1. TmTbS$_2$Br$_2$ in Pmm2: r²SCAN+rVV10 shortest Tm–S distance 2.69 angstrom, shortest Tb–S distance 2.70 angstrom, shortest Tm–Br distance 2.77 angstrom, shortest Tb–Br distance 2.81 angstrom
2. ZrTlF$_5$ in P2$_1$/c: r²SCAN bulk modulus B$_0$ 50 GPa